Calculated properties

An O atom (in C5HF6O2, which has no bond to the surface; bonded to C; accepting an H bond from N; one of 2 alike) of reacted hexafluoroacetylacetone (enol) (split into C5HF6O2 (with no bond to the surface) and H (on N)) on β-Si$_{3}$N$_{4}$ (0001) with surface densities of 6.0 nm⁻² for NH$_{2}$ and 6.0 nm⁻² for NH (coverage 0.67 per nm²) was studied in r2SCAN on r2SCAN+rVV10 geometries (remark: other products may be lower), where its ground-state Bader charge of O equals -1.18 e, its QTAIM charge of O in the presence of the core hole, including the hole's charge equals -0.71 e, its adsorbate Bader electron gain in the core-hole state (overstates charge transfer) equals 0.08 and its spread of initial-state O 1s binding-energy shifts over like sites (maximum minus minimum) equals 0.07 eV. Within ωB97M-V//ωB97X-D3(BJ), the gas-phase dissociative ionization e⁻ + AlHEt → AlEt + H⁺ + 2 e⁻ (remark: not checked against measurements) is found to have a 0 K thermochemical threshold energy of 15.34 eV. An O atom (bonded to 4 In; 3.43 Å from the defect) at an O vacancy holding one H (charge +1; as H on metal; the missing O was bonded to 3 In and 1 Ga; nearest metals In at 2.0 Å, Ga at 2.0 Å, In at 2.7 Å, In at 3.3 Å and Ga at 3.6 Å) in amorphous In-Ga-Zn oxide (In:Ga:Zn = 2:1:1) was studied in LAK on r2SCAN geometries (remark: such values missed their lab check; a learned potential made the glass), where its ¹⁷O QCC (C_Q) equals 3.46 MHz. Within DD-PBE0 on HSE06 geometries, substitutional Cr on the Si site (Cr$_{Si}$) in 4H-silicon carbide (4H polytype, charge 0, spin 1, on the quasi-cubic site of Si, about C3v symmetry, nucleus: Si with 4 C at 1.88 to 1.90 Å, 3.12 Å from the atom with the most spin, mean of 3 alike) is found to have a ∫(ρ↑ − ρ↓) dV over the atom's Voronoi cell of 0.009 electrons.